First-principles data

1. zinc-blende indium phosphide, Na_In center, charge -2, defect conc. 1E20 cm-3, w/o free-carrier scattering: HSE06 (partly with r2SCAN force constants) + T-matrix and Boltzmann transport (remark: the same calculation in r2SCAN missed its lab check on dopants that give free carriers; the defect's scattering is probably a little low) loss of lattice thermal conductivity (LTC) at room temperature 70 %, defect contribution to the thermal resistivity at room temperature 33 m K/kW
2. thermal ALD of Ni2Si on Ni-terminated δ-Ni2Si(100) (axes b < a < c) from Ni(tmeda)Cl2, then SiH2Cl2, doses: 10 Pa for 2 s then 100 Pa for 10 s, with 5 s purges, tmeda: tetramethylethylenediamine: a mean-field microkinetic model on r2SCAN+rVV10//rev-vdW-DF2 (worse than guessing on published processes) (remark: this model missed its lab check; growth from the precursor alone may be false; the model has no sink for the precursor's carbon, so any that stays limits growth; some by-products' volatility is assumed; the precursor may be bound too weakly, as this method favours another spin; saturation is unsure, as dense layers rebuild the surface; unlimited, CVD-like growth from an endless supply of gas, off the film's composition, with solid C favoured; the amount may depend on the film's assumed reach) net growth per cycle (GPC) of Ni at 400 °C 49 atoms/nm², net growth per cycle (GPC) of Si at 400 °C 99 atoms/nm²
3. amorphous HfO₂ with 6.7 OH per 100 Å² of surface, reaction O-H* + HfCp2Me2 → O-Hf(C5H5)2Me* + CH4 (HfCp2Me2 = bis(cyclopentadienyl)dimethylhafnium) at a full inhibitor layer of butanethiol (bound by BuSH + OH* → C4H9S* + H2O; 3.3 per nm²), lateral cell area: 1.19 nm²: rev-vdW-DF2//r2SCAN+rVV10 (remark: not checked against measurements; a surface atom is drawn up, over an unknown barrier; one patch of a glass that a learned potential made) reaction energy from the separated reactants to the adsorbed products -0.32 eV
4. regular Hf–O bond near the interface between amorphous In₂O₃ and amorphous HfO₂ on top of it, 2.0 Å into the amorphous HfO2 from interface 1, total charge 0, reaction: among the atoms of Hf-O + HF, a step that breaks O-H and forms O-H: DFT-r2SCAN (remark: one path at one site in one model; not checked against measurements) IS energy referenced to the separated reactants, neutral site and gas-phase HF -1.07 eV, ΔEFS vs. neutral site + HF(g) -0.56 eV